Calculated properties

Crystal	Space group	Method	Modulus of rigidity [GPa]	Elastic modulus (E) [GPa]	ν	Mass density [g/cc]	B [GPa]	Universal anisotropy factor AU
CdCoF6	R-3	r2SCAN+U	20.4	50.8	0.25	4.74	31.8	5.2
Y2BC2	I4/mmm	DFT (r2SCAN)	41.9	113	0.35	4.88	121	25
La6BiP2Se3	C2/m	r2SCAN+rVV10	39.6	100	0.26	6.33	70.5	1.5
CaFeRuB2	I-4m2	DFT (r2SCAN)	59.3	145	0.23	5.05	84.3	1.9
BaRhAsO6	P312	DFT (r2SCAN)	43.5	115	0.32	5.31	100	1.4
Sc3BSb	Pm-3m	DFT (r2SCAN)	72.8	171	0.18	4.48	87.7	0.14
Cu2RhO2(SeO4)	C2/c	DFT (r2SCAN)	36.9	102	0.38	6.07	136	3.7
Ho3Ir	Pnma	DFT (r2SCAN)	23.3	62.5	0.34	11	66.2	1.0